Within SevenNet-0 (machine-learned potential), Ti2CO [I41/amd] is found to have a shear modulus (Hill average) of 109.3 GPa, a Young's modulus (Hill average) of 271.8 GPa, an elastic constant C11 of 451.5 GPa, an elastic constant C12 of 134.6 GPa, an elastic constant C13 of 53.63 GPa and an elastic constant C33 of 272.4 GPa.